First-principles data

With rev-vdW-DF2, we obtain for H₂S adsorbed on the clean C54 TiSi₂(001) surface (coverage 0.64 per nm², intact) (remark: the thin slab distorts; the surface is metastable, as it has a lower form; at best metastable, as a reacted form is lower in r2SCAN+rVV10) a shortest adsorbate–surface S–Ti distance of 2.60 Å.